First-principles data

According to MACE-MPA-0 (machine-learned potential), Ca2LuNi7P3 in I-4m2 has a shear modulus (Hill average) of 46.97 GPa, a Young's modulus (Hill average) of 124.1 GPa, an elastic constant C11 of 182.9 GPa, an elastic constant C12 of 73.64 GPa, an elastic constant C13 of 89.39 GPa and an elastic constant C33 of 166.8 GPa.
According to MACE-MPA-0 (machine-learned potential), Sr₂In₆Si in No. 164 has a shear modulus (Hill average) of 9.93 GPa, a Young's modulus (Hill average) of 27.22 GPa, an elastic constant C11 of 45.76 GPa, an elastic constant C12 of 26.74 GPa, an elastic constant C13 of 30.64 GPa and an elastic constant C33 of 50.87 GPa.
According to vdW-DF3-opt1, orthorhombic KCN in No. 59 has a shear modulus (Hill average) of 6.40 GPa, a Young's modulus (Hill average) of 17.32 GPa, a Poisson's ratio (Hill average) of 0.353, a longitudinal speed of sound in a polycrystal of 4.093 km/s and a transverse speed of sound in a polycrystal of 1.951 km/s.
According to MACE-MPA-0 (machine-learned potential), ZrCo₇ in No. 187 (on the lattice of TiCo7) has a shear modulus (Hill average) of 74.31 GPa, a Young's modulus (Hill average) of 203.5 GPa, an elastic constant C11 of 354.6 GPa, an elastic constant C12 of 230.8 GPa, an elastic constant C13 of 177.6 GPa and an elastic constant C33 of 452.9 GPa.
According to MACE-MPA-0 (machine-learned potential), CoAu₂AgIn in No. 156 has a shear modulus (Hill average) of 19.45 GPa, a Young's modulus (Hill average) of 54.44 GPa, an elastic constant C11 of 118.2 GPa, an elastic constant C12 of 93.08 GPa, an elastic constant C13 of 61.10 GPa and an elastic constant C33 of 146.5 GPa.
According to SevenNet-0 (machine-learned potential), Ta₂Cr₃ in No. 139 has a shear modulus (Hill average) of 21.42 GPa, a Young's modulus (Hill average) of 62.30 GPa, an elastic constant C11 of 329.9 GPa, an elastic constant C12 of 201.6 GPa, an elastic constant C13 of 194.9 GPa and an elastic constant C33 of 242.8 GPa.
According to PET-OMat-S (machine-learned potential), YAu4Ga in Cmmm has a shear modulus (Hill average) of 20.24 GPa, a Young's modulus (Hill average) of 57.08 GPa, a Poisson's ratio (Hill average) of 0.410, a longitudinal speed of sound in a polycrystal of 3.194 km/s, a transverse speed of sound in a polycrystal of 1.247 km/s and an elastic Debye temperature of 154.7 K.
At the DFT-r2SCAN level, Hf₃GeO₈ in No. 121 (on the lattice of Hf3SiO8) shows a shear modulus (Hill average) of 66.38 GPa, a Young's modulus (Hill average) of 183.1 GPa, an elastic constant C11 of 441.2 GPa, an elastic constant C12 of 234.2 GPa and an elastic constant C13 of 141.1 GPa.
According to r2SCAN+rVV10, HfRh₃B in No. 221 has a shear modulus (Hill average) of 114.7 GPa, a Young's modulus (Hill average) of 298.6 GPa, an elastic constant C11 of 450.2 GPa, an elastic constant C12 of 151.5 GPa, an elastic constant C44 of 96.00 GPa and a Poisson's ratio (Hill average) of 0.302.
At the PET-OMat-S (machine-learned potential) level, La₂Co₃RuGe₄ in No. 115 shows a shear modulus (Hill average) of 49.98 GPa, a Young's modulus (Hill average) of 129.6 GPa, an elastic constant C11 of 171.9 GPa, an elastic constant C12 of 62.17 GPa, an elastic constant C13 of 88.94 GPa and an elastic constant C33 of 130.0 GPa.
At the DFT-PBEsol level, Ba₂ZrSnO₆ in No. 123 shows a shear modulus (Hill average) of 96.77 GPa, a Young's modulus (Hill average) of 241.0 GPa, an elastic constant C11 of 302.4 GPa, an elastic constant C12 of 82.67 GPa and an elastic constant C13 of 85.37 GPa.
At the PET-OMat-S (machine-learned potential) level, Ti₃FeTe₆ in No. 148 shows a shear modulus (Hill average) of 33.28 GPa, a Young's modulus (Hill average) of 80.52 GPa, an elastic constant C11 of 82.98 GPa, an elastic constant C12 of 23.03 GPa, an elastic constant C13 of 29.69 GPa and an elastic constant C33 of 85.86 GPa.
According to MACE-MPA-0 (machine-learned potential), CoAgCu₃ in No. 160 has a shear modulus (Hill average) of 44.07 GPa, a Young's modulus (Hill average) of 118.3 GPa, an elastic constant C11 of 214.0 GPa, an elastic constant C12 of 106.5 GPa, an elastic constant C13 of 71.75 GPa and an elastic constant C33 of 204.2 GPa.
According to PET-MAD-S 1.6 (machine-learned potential), CaK2I4 in C2/m has a shear modulus (Hill average) of 6.66 GPa, a Young's modulus (Hill average) of 16.74 GPa, a Poisson's ratio (Hill average) of 0.257, a longitudinal speed of sound in a polycrystal of 2.407 km/s, a transverse speed of sound in a polycrystal of 1.376 km/s and an elastic Debye temperature of 130.7 K.
At the MACE-MPA-0 (machine-learned potential) level, NaAgGa₂S₄ in No. 121 shows a shear modulus (Hill average) of 16.68 GPa, a Young's modulus (Hill average) of 45.14 GPa, an elastic constant C11 of 62.65 GPa, an elastic constant C12 of 46.64 GPa, an elastic constant C13 of 39.80 GPa and an elastic constant C33 of 85.33 GPa.
According to PET-MAD-S 1.6 (machine-learned potential), KSnBi in P63mc has a shear modulus (Hill average) of 12.74 GPa, a Young's modulus (Hill average) of 31.47 GPa, an elastic constant C11 of 38.13 GPa, an elastic constant C12 of 13.26 GPa, an elastic constant C13 of 11.37 GPa and an elastic constant C33 of 31.31 GPa.